tetragonal LaRh2Cu4 (space group I4/mmm, no. 139), neutral rhodium-on-copper antisite, 28 atoms per supercell by PBEsol => density of states within about 0.4 eV of the Fermi level 0.780 states/eV per atom
Rh18BiP11 (space group C2) by r2SCAN => density of states within about 0.4 eV of the Fermi level 0.389 states/eV per atom
orthorhombic Cu3ZnAl2 (space group Imma, no. 74), neutral copper vacancy (14-fold site), 24 atoms per supercell by SOGGA => density of states within about 0.4 eV of the Fermi level 0.197 states/eV per atom
rhombohedral Ta2CoAl3 (space group R-3m, no. 166), titanium-for-tantalum substitution, 1/8 substitution by PBEsol => density of states within about 0.4 eV of the Fermi level 0.794 states/eV per atom
CoInSn (space group P4/mbm) by vdW-DF-cx => density of states within about 0.4 eV of the Fermi level 0.698 states/eV per atom
tetragonal Y4Cu3Zn (space group P4/mmm, no. 123) by HSE06 => density of states within about 0.4 eV of the Fermi level 0.542 states/eV per atom
orthorhombic CoAg2Cu (space group Pmm2, no. 25), manganese-for-copper substitution, doped with 25% manganese by HSE06 (remark: doubtful: the cells may be in different spin or electronic states, so their differences needn't come from the stated change) => density of states within about 0.4 eV of the Fermi level 0.268 states/eV per atom, spin polarisation near the Fermi level -9.59 %, net spin moment of the cell 12.62 μB
rhombohedral Ga2Al2N3P (space group R3m, no. 160), neutral nitrogen-on-phosphorus antisite, 32 atoms per supercell by HSEsol => density of states within about 0.4 eV of the Fermi level 0.027 states/eV per atom
monoclinic TaRh2 (space group C2/m, no. 12) by vdW-DF2 => density of states within about 0.4 eV of the Fermi level 1.216 states/eV per atom
cubic CuSn2S4 (space group Fd-3m, no. 227) by vdW-DF2 => density of states within about 0.4 eV of the Fermi level 0.404 states/eV per atom
C15 LaRh2 (space group Fd-3m, no. 227), gold-for-rhodium substitution, 1/16 substitution by LDA (VWN) (remark: doubtful: the average over energy may be far from the value at the Fermi level itself, and can even change the other way) => density of states within about 0.4 eV of the Fermi level 0.635 states/eV per atom
trigonal Ru3PtNi3Ge4 (space group P3m1, no. 156), neutral germanium vacancy (8-fold site), 33 atoms per supercell by r2SCAN => density of states within about 0.4 eV of the Fermi level 0.734 states/eV per atom
orthorhombic Ba5RhAu2 (space group Pbam, no. 55) by HISS => density of states within about 0.4 eV of the Fermi level 0.576 states/eV per atom
trigonal Zr6AuSn2 (space group P31m, no. 157), neutral tin-on-zirconium antisite (4-fold site), 27 atoms per supercell by r2SCAN => density of states within about 0.4 eV of the Fermi level 0.784 states/eV per atom
Ta2AuAl (space group Immm) by PBEsol => density of states within about 0.4 eV of the Fermi level 0.588 states/eV per atom
tetragonal MgAu5Al (space group P4/mmm, no. 123) by HSE06 => density of states within about 0.4 eV of the Fermi level 0.252 states/eV per atom
tetragonal Sr2HgPd4Sb3 (space group P-4m2, no. 115) by r2SCAN => density of states within about 0.4 eV of the Fermi level 0.430 states/eV per atom
NbCu4 (space group I4/m) by r2SCAN => density of states within about 0.4 eV of the Fermi level 0.558 states/eV per atom
Pt5PbP (space group P4/mmm) by HSEsol => density of states within about 0.4 eV of the Fermi level 0.262 states/eV per atom
tetragonal ScHf2Pt9 (space group P4/mmm, no. 123), yttrium-for-hafnium substitution, 1/8 substitution by PBEsol => density of states within about 0.4 eV of the Fermi level 0.402 states/eV per atom
Au7AgIn6Sn2 (space group Pmm2), Ga substituting for Sn (next to 2 Ag and 5 Au), 1 in 4 by HSEsol => density of states within about 0.4 eV of the Fermi level 0.284 states/eV per atom
tetragonal Y2RuIr3Si4 (space group P-4m2, no. 115), tin-for-silicon substitution (site 2 of 3), 1/16 substitution by r2SCAN => density of states within about 0.4 eV of the Fermi level 0.464 states/eV per atom
TiSi2 (space group P3212), Re substituting for Ti, 1 in 9 by SCAN+rVV10 => density of states within about 0.4 eV of the Fermi level 0.324 states/eV per atom
η2-AlCu (space group C2/m) by revTPSS => density of states within about 0.4 eV of the Fermi level 0.208 states/eV per atom